Calculated properties

Within TASK, substitutional O at the C site near the interface between SiO2 and the polar faces of 4H-SiC (a-SiO2/4H-SiC(000-1) C-face, interface 2, 0.1 Å into the a-SiO2, site bonded to 4 Si) (remark: one site in one model; the same calculation in HSE06 missed its lab check) is found to have a U_eff = E(q+1) + E(q−1) − 2E(q) at q = +1 of 0.09 eV.